Computed values

Formula, Symmetry, System, Theory, Remark, Result
ordered Sn₀.₃₇₅Ge₀.₆₂₅, P3m1, +1.5% [11-20] uniaxial strain, MACE-MPA-0 (machine-learned potential), -, "energy relative to the unstrained cell 1.097 meV/atom; uniaxial stress, positive in tension 0.835 GPa"
ordered Na₀.₅Li₀.₅Cl, P4/mmm, "-4.5% (001) biaxial strain, out-of-plane dimension fixed", WC, -, "energy relative to the unstrained cell 22.23 meV/atom; mean in-plane stress, positive in tension -4.562 GPa"
nickel(II) oxide, P4₂/mmc, "under uniaxial strain of +2% in the [100] direction, other dimensions fixed", DFT (LDA), -, "energy relative to the unstrained cell 3.676 meV/atom; uniaxial stress, positive in tension 6.266 GPa"
orthorhombic tridymite (silicon dioxide), C222₁, -0.8% [100] uniaxial strain, SevenNet-l3i5+D3(BJ) (machine-learned potential), -, "energy relative to the unstrained cell 0.169 meV/atom; uniaxial stress, positive in tension -0.473 GPa"
PtPdSi2, Pmc21, +1.5% uniaxial strain along [010], MACE-MPA-0 (machine-learned potential), -, "energy relative to the unstrained cell 1.609 meV/atom; uniaxial stress, positive in tension 2.287 GPa"
ordered Sn₀.₂₅Si₀.₂₅Ge₀.₅, P-4m2, -2% [100] uniaxial strain, PET-MAD-S 1.6 (machine-learned potential), -, "energy relative to the unstrained cell 3.049 meV/atom; uniaxial stress, positive in tension -1.945 GPa"
Pb₃HfNb₂O₉, Cmmm, +2% [010] uniaxial strain, SevenNet-0 (machine-learned potential), -, "energy relative to the unstrained cell 2.136 meV/atom; uniaxial stress, positive in tension 2.460 GPa"
GeHf₃O₈, C2, under +3.38% shear between [001] and [010], DFT (LDA), doubtful: it includes the strain energy of another functional's geometry, energy relative to the unstrained cell 2.098 meV/atom